Q: What does HSE06 ΔSCF on r2SCAN+rVV10 geometries give for a C atom (bonded to 3 H and N; one of 2 alike) of intact adsorbed HNMe2 on F-terminated α-cristobalite SiO₂(101) (4.9 F/nm²) (surface coverage 0.61 nm⁻²) (remark: not checked against measurements)?
A: The core-level C 1s binding-energy shift (relative to C bonded to 3 H and N in gaseous HNMe2) is 0.97 eV.

Q: What does optB88-vdW//r2SCAN+rVV10 give for MoOCl4 adsorbed on amorphous HfO2 with 6.7 OH per nm² (1.19 nm² cell) (remark: not checked against measurements; includes a rearrangement of the surface; one patch of a glass that a learned potential made)?
A: The molecular E_ads, negative for exothermic adsorption is -1.97 eV.

Q: What does RPBE ΔSCF on r2SCAN+rVV10 geometries give for a Cl atom (bonded to 3 Mo of the surface; one of 3 alike) of reacted Si(nPr)Cl3 (split into C3H7Si (on Mo) and 3 × Cl (on Mo)) on uncovered (110) face of molybdenum (surface coverage 0.89 nm⁻²) (remark: its lab check passed, but had no case like this; other products may be lower)?
A: The Cl 2p3/2 core-electron binding energy (CEBE) from EF on a scale anchored to one measured line is 199.30 eV.

Q: What does RPBE on rescaled r2SCAN geometries give for Cl diffusing interstitially in ScAl (#221) (remark: not checked against measurements)?
A: The migration barrier for 3D diffusion without ZPE correction is 1.16 eV and the activation energy for three-dimensional migration including r2SCAN zero-point energy is 1.14 eV.

Q: What does RPBE//rev-vdW-DF2 give for an adlayer of atomic Ir on Ir(211) (1.09 nm² cell) (remark: not checked against measurements)?
A: The mean energy of formation per adsorbate from Ir(s) at 0.9 per nm² is 0.47 eV, the mean energy of formation per adsorbate from Ir(s) at 5.5 per nm² is 0.03 eV, the mean energy of formation per adsorbate from Ir(s) at 11.0 per nm² is 0.04 eV, the mean energy of formation per adsorbate from Ir(s) at 16.4 per nm² is 0.03 eV and the mean energy of formation per adsorbate from Ir(s) at 18.3 per nm² is 0.27 eV.

Q: What does HSE06 on r2SCAN geometries give for a Zn atom (bonded to 4 O; to 5 O without the defect; 2.20 Å from the defect) at an O vacancy (charge 0; the missing O was bonded to 1 Ga and 2 Zn; nearest metals Ga at 1.4 Å, Zn at 1.6 Å, Zn at 2.2 Å, Ga at 3.1 Å and Ga at 3.5 Å) in amorphous Ga-Zn oxide (Ga:Zn = 1:1) (remark: such values missed their lab check; a learned potential made the glass)?
A: The nuclear quadrupole coupling constant C_Q of ⁶⁷Zn is -26.5 MHz.

Task: estimate the HSE06 (relaxed in HSE06) result for interstitial O in amorphous In-Ga-Zn oxide (In:Ga:Zn = 5:1:3) (at a site where it rests at charge 0 as a peroxide ion, with O bonded to Zn at 2.03 Å, In at 2.18 Å, In at 2.65 Å, and O bonded to In at 2.10 Å, In at 2.16 Å) (remark: a learned potential made the glass; not checked against measurements, and a related check on crystals missed; the RPA puts such levels lower in energy; one site in one model).
Answer: (0/-2) level's depth below the conduction band minimum 0.68 eV

Task: estimate the DD-RSH-CAM result for a Pd_Ga center in wurtzite GaN (#186).
Answer: nearest-neighbor Pd-N distance (charge state -1) 2.12 Å, off-center displacement of Pd (charge state -1) 0.14 Å, nearest-neighbor Pd-N distance (charge state -2) 2.15 Å and off-center displacement of Pd (charge state -2) 0.33 Å

Q: What does HSE06 give for V_Zr-V_O in ordered Hf₀.₅Zr₀.₅O₂ (#7) (polar orthorhombic phase, Hf and Zr in alternate (001) planes, charge -3, spin 1/2, on the O site with 1 Hf and 2 Zr at a mean 2.11 Å, about C1 symmetry, nucleus: Zr with 6 O at 2.00 to 2.28 Å, with the most spin) (remark: the isotropic part is numerically unsure by about 3 MHz; the isotropic part lacks core polarization)?
A: The zirconium-91 principal hyperfine coupling (smallest in magnitude) is -62.4 MHz, the A(⁹¹Zr) principal value (middle in magnitude) is -70.1 MHz and the largest-magnitude principal value of the ⁹¹Zr hyperfine tensor is -110 MHz.

Q: What does ωB97M-V//ωB97X-D3(BJ) give for gaseous Al(iBu)2 (name: diisobutylaluminium)?
A: The energy change on structural relaxation of the cation after vertical ionization is -1.08 eV and the energy change on structural relaxation of the anion after vertical electron attachment is -0.38 eV.

Q: What does ωB97M-V//ωB97X-D3(BJ) give for gaseous NbH2 (name: niobium dihydride)?
A: The lowest-energy spin multiplicity is 4.

Task: estimate the ωB97M-V//ωB97X-D3(BJ) result for the gas-phase dissociation MoMe(CO)⁻ → Mo(CO)⁻ + CH3 (remark: not checked against measurements; a ground state's spin is unsure; spin-contaminated).
Answer: dissociation energy at 0 K 2.64 eV

Task: estimate the r2SCAN result for a Zn atom (with a share of the trapped electrons; neighbours O at 1.96, 1.98 and 2.18 Å; nearest metal In at 2.78 Å; 4.15 Å from the defect) at interstitial H (charge -1; as a hydroxyl; nearest metals Zn at 2.4 Å, Ga at 2.5 Å, Ga at 2.7 Å, Zn at 2.9 Å and Zn at 2.9 Å) in InGaZnO₄ in the amorphous state (remark: not checked against measurements; a learned potential made the glass; it may ionize in a larger cell; metals trap two of the electrons, and in HSE06 such forms are almost never as stable as charge +1; without the cell's charged background, about 0.2 eV higher per unit of positive charge; with the core hole its sign may differ).
Answer: Zn 1s binding energy shift in the initial-state approximation, relative to the Zn mean in the pristine film 0.49 eV and defect-induced initial-state shift in the Zn 1s binding energy of the same atom 0.23 eV

Task: estimate the CCSD(T)//ωB97X-D3(BJ) result for the electron-induced dipolar dissociation of gaseous GeOCl into Cl⁻ and GeO⁺ (remark: not checked against measurements).
Answer: thermochemical threshold at 0 K 8.78 eV

Task: estimate the r2SCAN+rVV10 on rev-vdW-DF2 geometries result for an ordered monolayer of the phosphonic acid C8H19O3P (R-PO(OH)2 → RPO3H* + ½ H2, R = octyl) on clean W(110) single-crystal surface (Γ = 4.04 molecules nm⁻², 2/cell) (remark: not checked against measurements).
Answer: grafting energy per molecule from the vapour onto the ungrafted surface (favourable when negative) -3.52 eV and work function of the bare surface 5.02 eV

Task: estimate the PW6B95-D3(BJ)//ωB97X-D3(BJ) (ωB97X-V for some structures) result for the homogeneous gas-phase protolytic reaction between MoCl₅ and HCOOH producing Mo(HCOO)Cl₄ and HCl (remark: the same calculation in ωB97M-V missed its lab check on transition metals' reaction enthalpies).
Answer: heat of reaction ΔH at 298 K -5.1 kJ mol⁻¹

Q: What does optB88-vdW//rev-vdW-DF2 give for Al(CH₃CH(CH₃)O)I2* → AlI₂* + CH₃CH(CH₃)O* on the Al-terminated Al₃Ti(110) surface (remark: this method puts whole depositions too far uphill)?
A: The energy of reaction with all species adsorbed separately is 0.45 eV.

Q: What does r2SCAN give for layered hexagonal (held flat) AlN with In on 33.3% of the cation sites (clamped to the wurtzite phase's (0001) plane at -1% biaxial strain, one quasi-random Al32In16N48 cell) (remark: not checked against measurements)?
A: The ΔE relative to the wurtzite film is 583.1 meV per formula unit.

Q: What does scalar-relativistic r2SCAN give for an isolated pair of neutral H and Na atoms (lowest electronic state found, spin-unrestricted)?
A: The mean-square total spin ⟨S²⟩ at a distance of 0.6 Å is 0.00, the mean-square total spin ⟨S²⟩ at a distance of 0.7 Å is 0.00, the mean-square total spin ⟨S²⟩ at a distance of 0.8 Å is 0.00, the mean-square total spin ⟨S²⟩ at a distance of 0.9 Å is 0.00, the mean-square total spin ⟨S²⟩ at a distance of 1 Å is 0.00 and the mean-square total spin ⟨S²⟩ at a distance of 1.1 Å is 0.00.

Q: What does HSE06-D3(BJ)//r2SCAN+rVV10 give for the reaction AlCl3(g) + H* → AlCl2* + HCl(g) (exchange with a surface group; the molecule's Cl atom bonds to the surface group's H atom, and the rest of the molecule stays on the surface) at a surface N adatom on H-covered AlN(0001)-2×2 with N adatoms (1.00 nm² cell) (remark: not checked against measurements; no saddle was found)?
A: The Ea from the adsorbed state is 2.09 eV.

Task: estimate the r2SCAN-D4/SMD//B3LYP-D4 result for the aqueous cleavage of the Y-O bond of YCl2(H2O)-OY(OH)2(H2O) (a cluster model of Y2O3) by H3PO4 (3 further explicit waters, etchant at 1 mol/L, a path on which the metal first binds the new group) (remark: this method missed its lab check; includes the metal's uptake of water; the metal may hold too few waters; forms with a further bridge, which can be much lower, were left out).
Answer: Gibbs free energy of the reactant complex relative to the separated reactants at 25 °C -134.7 kJ mol⁻¹, relative Gibbs energy of TS1 (Y-O formation, 25 °C, separated reactants taken as zero) -126.9 kJ mol⁻¹, free energy of intermediate 1 (bond not yet cleaved, new ligand other than water bound to the metal) at 25 °C with respect to the separated reactants -181.3 kJ mol⁻¹, Gibbs free energy of the second transition state (H transfer) relative to the separated reactants at 25 °C -146.0 kJ mol⁻¹, G_rel of intermediate 2 after coordination of a new non-water ligand to the metal and before bond cleavage (25 °C, reference: separated reactants) -146.4 kJ mol⁻¹ and G_rel of the 3rd TS (Y-O bond-breaking step, T = 25 °C, zero at isolated reactants) -137.8 kJ mol⁻¹

Q: What does PBEsol give for pseudomorphic Ir on Pt(100) (remark: the same calculation in r2SCAN+rVV10 missed its lab check on wetting)?
A: The per-atom energy of deposited monolayer 1 relative to the unstrained bulk metal (negative if the film wets the substrate) is 0.71 eV, the differential formation energy per atom of monolayer 2 (reference: unstrained bulk metal) is -0.15 eV, the differential formation energy per atom of monolayer 3 (reference: unstrained bulk metal) is 0.04 eV, the difference in surface energy between the 1 ML-covered and clean substrate, film atoms referenced to the bulk metal is 1.49 J/m², the adsorption energy per atom of the first monolayer, free-atom reference (positive = exothermic) is 7.66 eV and the energy cost per atom of placing the first monolayer in the second layer, with the substrate's top layer above it is -0.61 eV.

Q: What does DD-RSH-CAM give for a C_Sb center in zinc blende GaSb (#216) (remark: this method missed its lab check)?
A: The highest stable charge q is 0.00 e and the q_min (lowest stable charge state) is -1 e.

Task: estimate the transition-state theory on optB88-vdW//r2SCAN+rVV10 result for the reaction MoO2(acac)2 → MoO(acac)2* + O* (with further changes of bonds; MoO2(acac)2 = bis(acetylacetonato)dioxomolybdenum) on bare C54-TiSi2(001) (1.57 nm² cell, gas at 10 Pa) (remark: r2SCAN+rVV10 missed its lab check on sticking probabilities; a higher saddle may lie on the way; includes a rearrangement of the surface; its electronic state is in doubt; other bonds change too; the slab has a lower form).
Answer: log10(r_net / s⁻¹) per site at 150 °C, competing reactions neglected 4.2, log10(r_net / s⁻¹) per site at 250 °C, competing reactions neglected 4.1, log10(r_net / s⁻¹) per site at 350 °C, competing reactions neglected 4.1 and log10(r_net / s⁻¹) per site at 450 °C, competing reactions neglected 4.0